Calculated properties

Within transition-state theory on optB88-vdW//r²SCAN+rVV10 (no better than guessing on published processes), the initial uptake of RuO4 with no inhibitor on bare Ru(0001) vs. monoclinic ZrO$_{2}$($\bar{1}$11) hydroxylated to 4.5 nm⁻² bridging OH (gas-phase precursor at a pressure of 10 Pa) (remark: r2SCAN+rVV10 missed its lab check on sticking probabilities; first steps on ideal surfaces, not a film's selectivity; the limits are for a further step that takes 1 s or no time; this approach missed its lab check on selectivity; uptake on Ru(0001) may be too high) is found to have a lower bound on the uptake rate on Ru(0001) relative to that on ZrO$_{2}$ at 150 °C, as log10 of 0.0, a lower bound on the uptake rate on Ru(0001) relative to that on ZrO$_{2}$ at 250 °C, as log10 of 1.8, a lower bound on the uptake rate on Ru(0001) relative to that on ZrO$_{2}$ at 350 °C, as log10 of 2.1, an upper bound for the uptake rate on Ru(0001) relative to that on ZrO$_{2}$, as log10, at 150 °C of 5.5, an upper bound for the uptake rate on Ru(0001) relative to that on ZrO$_{2}$, as log10, at 250 °C of 7.7 and an upper bound for the uptake rate on Ru(0001) relative to that on ZrO$_{2}$, as log10, at 350 °C of 9.2.

Cd-substituted polar orthorhombic HfO$_{2}$ with Cd on 6.25% of cation sites and 3.12% of the O sites vacant to compensate it (fully relaxed, single Hf$_{30}$Cd$_{2}$O$_{62}$ SQS) was studied in r²SCAN+rVV10, where its cell volume divided by the number of cation sites equals 33.35 Å^3 and its mean polar displacement of the anions from their fluorite sites equals 0.275 Å.